We ran r2SCAN on rhombohedral SrCuZnGa [R3m] and found that its interband ε2 at 3 eV is 6.2 and its interband ε2 at 5 eV is 5.4. When tetragonal Mo2Pd3 [I4/mmm] is calculated with r2SCAN, the interband ε2 at 0.5 eV is 137, the interband ε2 at 0.75 eV is 85, the interband ε2 at 1 eV is 59, the interband ε2 at 1.25 eV is 48, the interband ε2 at 1.5 eV is 42 and the interband ε2 at 2 eV is 26. We ran r2SCAN on tetragonal MgPt9Ga2 [P4/mmm] and found that its interband ε2 at 3 eV is 16 and its interband ε2 at 5 eV is 5.9. We ran r2SCAN on cubic Ga3Ge [Fm-3m] and found that its interband ε2 at 3 eV is 4.5 and its interband ε2 at 5 eV is 0.81. When NiAs-type CoSb is calculated with r2SCAN, the interband ε2 at 3 eV is 11 and the interband ε2 at 5 eV is 11. When orthorhombic BaMgAuZn2 [Imm2] is calculated with r2SCAN, the interband ε2 at 0.5 eV is 72, the interband ε2 at 0.75 eV is 51, the interband ε2 at 1 eV is 39, the interband ε2 at 1.25 eV is 27, the interband ε2 at 1.5 eV is 23 and the interband ε2 at 2 eV is 8.8. When La2RuAgZn [P21/m] is calculated with r2SCAN, the interband ε2 at 0.5 eV is 71, the interband ε2 at 0.75 eV is 49, the interband ε2 at 1 eV is 37, the interband ε2 at 1.25 eV is 30, the interband ε2 at 1.5 eV is 26 and the interband ε2 at 2 eV is 22. We ran r2SCAN+rVV10 on 1T-TaSe2 [P-3m1] and found that its interband ε2 at 0.5 eV is 10, its interband ε2 at 0.75 eV is 14, its interband ε2 at 1 eV is 16, its interband ε2 at 1.25 eV is 14, its interband ε2 at 1.5 eV is 11 and its interband ε2 at 2 eV is 4.2.